DFT results

- polar orthorhombic (Pca21) ZrO2 with Y on 12.5% of the cation sites and W on 6.25% of the cation sites, stress-free, one quasi-random Zr26Y4W2O64 cell, uniform polarization reversal through the tetragonal structure: GGA-PBEsol (remark: the same calculation in r2SCAN+rVV10 missed its lab check; the tetragonal structure is distorted; real films switch at far lower fields) forward-switching intrinsic E_c, from the steepest gradient of the energy–polarization path 9.0 MV/cm, homogeneous-switching coercive field from the path's steepest slope, backward 9.3 MV/cm
- polar orthorhombic (Pca21) Hf0.5Zr0.5O2 with Mg on 3.12% of the cation sites and compensating vacancies on 1.56% of the O sites, (001) film at +1% biaxial strain, one quasi-random Zr16Hf15MgO63 cell, uniform polarization reversal with oxygen crossing the cation planes, through Pbcm: GGA-PBEsol (remark: the same calculation in r2SCAN+rVV10 missed its lab check; real films switch at far lower fields) forward-switching intrinsic E_c, from the steepest gradient of the energy–polarization path 15.8 MV/cm, homogeneous-switching coercive field from the path's steepest slope, backward 15.9 MV/cm
- ZrO2:(Ca,W) in the polar Pca2₁ phase, on 6.25% and 6.25% of cation sites respectively, no applied stress, one quasirandom Zr28Ca2W2O64 supercell, single-domain homogeneous reversal, Pbcm-mediated, O crossing from one side of the cation planes to the other: r²SCAN (remark: the same calculation in r2SCAN+rVV10 missed its lab check; real films switch at far lower fields) forward-switching intrinsic E_c, from the steepest gradient of the energy–polarization path 15.0 MV/cm, homogeneous-switching coercive field from the path's steepest slope, backward 14.6 MV/cm
- wurtzite Al0.75Sc0.25N with As on 8.33% of the anion sites, stress-free, one quasi-random Al36Sc12N44As4 cell, uniform polarization reversal through the layered hexagonal structure: GGA-PBEsol (remark: the same calculation in r2SCAN+rVV10 missed its lab check; real films switch at far lower fields) forward-switching intrinsic E_c, from the steepest gradient of the energy–polarization path 21.3 MV/cm, homogeneous-switching coercive field from the path's steepest slope, backward 19.7 MV/cm